First-principles data

| Formula | Symmetry | Case | Functional | Remark | Result |
|---|---|---|---|---|---|
| triclinic C16H10ZnN4O2 | P-1 | - | LDA | - | reciprocal of the direction-averaged inverse hole effective mass 2.659 m₀ |
| IrF4 | Fdd2 | +0.5% biaxial strain in the (100) plane | MACE-MPA-0 (machine-learned potential) | doubtful: it relaxed to a cell whose proportions differ from the given one's by over 8% | V/N 14.3 Å³/atom |